compound  space group  functional  bulk modulus K [GPa]
Cs2Bi2O5  P1  MACE-MPA-0 (machine-learned potential)  18
Ca3Mg2Ga  Cmmm  PET-OMat-S (machine-learned potential)  28
Au<sub>3</sub>InMg<sub>2</sub>Y<sub>3</sub>  Amm2  PET-OMat-S (machine-learned potential)  71
B<sub>2</sub>NP  Pmc2<sub>1</sub>  PET-OMAD-S (machine-learned potential)  221